DFT results

When the (010) surface of Si2N2O in Cmc21 (5.5 Å film) is calculated with DFT-PBE, the electron affinity is 3.80 eV.
We ran PBE0@PBE on the hexagonal lithium antimonide(0001) surface (4.2 Å film) and found that its electron affinity is 1.37 eV. Experimentally, Li3Sb (hexagonal, P63/mmc) has an electron affinity of 2.9 eV (n-type).